{"compound": "Hf on W's site beside O on Se's site in free-standing monolayer 2H-WSe₂", "method": "DFT-HSE06", "remark": "such sites, shapes and spins missed their lab check", "net Bader charge of O in the -1 charge state [e]": -1.22, "spin magnetic moment per supercell, charge state -2 [μB]": 0.0, "nearest-neighbor Hf–O distance in charge state -2 [Å]": 2.11, "net Bader charge of Hf in the -2 charge state [e]": 1.96, "nearest-neighbor O–W distance in charge state -2 [Å]": 2.04, "net Bader charge of O in the -2 charge state [e]": -1.22}